DFT-HSE06 predicts that a Si vacancy with added 3 H near the interface of nitrided SiO2 on 4H-SiC(11-20) (d = 2.2 Å into 4H-SiC from interface 1) (remark: one site in one model; a broken-symmetry spin state; not checked against measurements) has a binding energy (positive if bound) relative to 3 free H atoms (charge -1 before and after) of 12.73 eV.